DFT results

With HSE06-D3//r2SCAN+rVV10, we obtain for (benzene)(1,3-cyclohexadiene)ruthenium adsorbed on amorphous SiO2 with 2.1 OSiMe3 and 2.1 OH per nm² (coverage 0.69 per nm², intact) (remark: not checked against measurements; one small patch, and a learned potential made the glass; the surface is metastable, as it has a lower form) an adsorption energy (negative if bound) of -0.83 eV.
With RPBE-D3//r2SCAN+rVV10, we obtain for SiCl4 adsorbed on Si(111)-(1×1)-F with monolayer F termination of the top Si atoms (coverage 0.87 per nm², intact) (remark: not checked against measurements; an idealized termination) an adsorption energy (negative if bound) of -0.25 eV.